DFT results

[LAK on r2SCAN geometries] glassy InGaZnO₄, Zn atom (neighbours O at 1.97, 2.01, 2.16 and 2.18 Å; nearest metal Ga at 2.68 Å; 1.9 Å from the defect) at an O vacancy holding one H (charge 0; as H on metal; the missing O was bonded to 1 In, 1 Ga and 1 Zn; nearest metals Ga at 1.9 Å, Zn at 1.9 Å, In at 2.5 Å, Ga at 2.6 Å and In at 2.9 Å) (remark: a learned potential made the glass; it may ionize in a larger cell; this form is never the stable one in HSE06): integrated s spin density within the atom's PAW sphere = 0.027 electrons, l = 1 projected spin population in the atom's PAW augmentation sphere = 0.035 electrons, d-projected spin population within the atomic PAW sphere = 0.015 electrons